Task: estimate the r2SCAN meta-GGA result for the (10-10) Zr5Sn3N surface [#193].
Answer: adsorption energy of intact H2 (r²SCAN) -0.24 eV

Q: What does r2SCAN meta-GGA give for the (111) Mg2ZrSn surface [#123]?
A: The adsorption energy of intact H2 (r²SCAN) is -0.66 eV.

Q: What does r2SCAN meta-GGA give for the (011) Sc5As2S surface [#62]?
A: The adsorption energy of intact H2 (r²SCAN) is -0.28 eV.

Task: estimate the r2SCAN meta-GGA result for the (010) surface of MgZn2S3 [Cmc21].
Answer: adsorption energy of intact H2 (r²SCAN) -0.17 eV

Q: What does r2SCAN meta-GGA give for the (120) BaNb2O6 surface [#55]?
A: The adsorption energy of intact H2 (r²SCAN) is -0.11 eV.

Q: What does r2SCAN meta-GGA give for the (100) NbGaGe surface [#43]?
A: The adsorption energy of intact H2 (r²SCAN) is -0.42 eV.

Q: What does r2SCAN meta-GGA give for the (10-10) La3AgSnS7 surface [#173]?
A: The adsorption energy of intact H2 (r²SCAN) is -0.15 eV.

Q: What does r2SCAN meta-GGA give for the (001) tetragonal TmAgTe2 surface?
A: The adsorption energy of intact H2 (r²SCAN) is -0.16 eV.